Simulation summary

the aqueous cleavage of the Si-O bond of Si(OSiH3)F2-OSiH3 (a cluster model of SiO2) by HF, no further explicit waters, etchant at 1 mol/L, associative path; DLPNO-CCSD(T)/CBS//B3LYP-D4 plus ωB97M-V/SMD solvation (remark: this method missed its lab check; the change with temperature is unreliable); base-10 logarithm of the per-bond Eyring rate in s⁻¹ at 80 °C and an etchant concentration of 1 mol L⁻¹: -6.1